transition-state theory on rev-vdW-DF2//r2SCAN+rVV10 (no better than guessing on published processes) gives the initial uptake of MoO2Cl2 after the inhibitor hexamethyldisilazane (100 Pa; a layer with a one-molecule gap in each cell wherever it stays) on Mo(110) (clean) vs. a-SiO2 (4.1 OH nm⁻²) (precursor pressure of 10 Pa) (remark: this method missed its lab check on sticking probabilities; first steps on ideal surfaces, not a film's selectivity; one patch of a glass that a learned potential made; the reference surface relaxed to a lower form; the slab has a lower form; this approach missed its lab check on selectivity) an orders of magnitude by which uptake on Mo(110) is faster than on SiO2 at 250 °C of 7.5.